DFT results

According to r2SCAN+rVV10 with PBEsol's Born charges and ε∞, anatase TiO2 with 1 Zr for Ti in 8 formula units ((001) film at -2% biaxial strain, space group P1, the ideal anatase cell's axes a ≤ b, single domain at 0 K and fixed strain) (remark: this method missed its lab check) has a mean static permittivity of 36.4, a static permittivity normal to the film of 25.8, a static permittivity along a of 41.7, a static permittivity along b of 41.7 and a static permittivity along c of 25.8.